Within r2SCAN+U, triclinic Mn2FeWO6 (manganese iron tungsten oxide) (P1) is found to have a maximum phonon frequency of 791 cm^-1, an ω_LO,max at Γ of 791 cm^-1, an average phonon frequency ⟨ω⟩ of 329 cm^-1, a Debye temperature θ_D from the average phonon frequency of 631 K, a largest phonon DOS gap of 48 cm^-1 and a vibrational energy at 0 K of 61.2 meV per atom.